DFT results

NiRu₂Ga₃ (P3̄m1) by LDA (remark: doubtful: it includes the strain energy of another functional's geometry) → energy of mixing from RuGa and NiGa in the Pm-3m structure -36.45 meV/atom